{"compound": "monoclinic HfO₂", "space_group": "P2₁/c", "system": "F_{O}–Ca_{Hf} pair, charge 0, spin 1/2, on the O site with 3 Hf at a mean 2.08 Å, about C1 symmetry, nucleus: Hf with 7 O at 2.04 to 2.24 Å, 3.19 Å from the atom with the most spin", "method": "DD-PBE0 on HSE06 geometries", "remark": "this charge is never the stable one", "Voronoi spin population of the atom [electrons]": -0.003}